Computed values

According to r2SCAN, the (111) surface of V6RhCu (space group Pm-3) has a surface energy per unit area of 2.93 J/m2.
According to HSE06, Mn₂PbO₆ (space group P3̄1m) has a computed minimum direct energy gap of 2.23 eV.
At the PBEsol level, V₄SiN₃ (space group P6₃/mmc) shows a modulus of rigidity (G) of 116 GPa and a Young's modulus of 304 GPa.
According to r2SCAN+rVV10, Ti₈C₃N₄ (space group P4₃32) has a crystallographic density D_x of 5.09 g/cc, a ΔE vs. competing phases of -24 meV/atom, an E_coh of 7.05 eV/atom and a N(E_F) of 0.30 per eV per atom.
At the PBEsol level, TmVO4 (space group I41/amd) (remark: 4f moments left out) shows a net spin moment of 0.00 μ_B/atom.
According to r2SCAN, with independent particles, BaAu2Bi2 (space group P21/m) has a 365 nm k value of the film of 2.53 and a real part of the film's complex refractive index at 365 nm of 2.21.
According to optB86b-vdW, In₂Ca (space group P6₃/mmc) has a net spin moment of 0.00 μ_B/atom.
According to PBEsol, the (131) surface of Hf4PdCu (space group Cmmm) has a surface energy per unit area of 1.89 J/m2.
According to r2SCAN, the (0001) facet of CoMo₄Hf₉ (space group P6₃/mmc) (treated as non-magnetic) has a surface energy per unit area of 2.35 J/m2.
According to r2SCAN+U, MoSi₂O₆ (space group C2/c) has a net spin moment of 0.22 μ_B/atom.
At the r2SCAN level, MoV₃O₆ (space group R32) shows a computed band-gap energy of 0.00 eV.
At the HSE06 level, Sn2IF3 (space group C2221) shows a smallest HSE06 direct gap between the first and second conduction bands near the band edge (up to 5 eV) of 0.08 eV.